{"formula": "tetragonal (P42/nmc) HfO2 with N on 3.12% of the anion sites and compensating vacancies on 1.56% of the O sites", "case": "clamped to the polar phase's (001) plane at -2% biaxial strain, in its own lowest orientation, Hf32O61N2 cell", "xc": "DFT-PBEsol", "remark": "the same calculation in r2SCAN+rVV10 missed its lab check; the tetragonal cell is distorted, and is tetragonal only on average", "energy relative to the polar Pca21 film [meV per formula unit]": 44.2}